1. CHCHCCO/Ir(100): rev-vdW-DF2 shortest C–Ir bond length between adsorbate and surface 2.02 angstrom, d_C–H of the adsorbed species 1.10 angstrom, maximum C–C bond distance in the adsorbate 1.50 angstrom, d_C–O of the adsorbed species 1.21 angstrom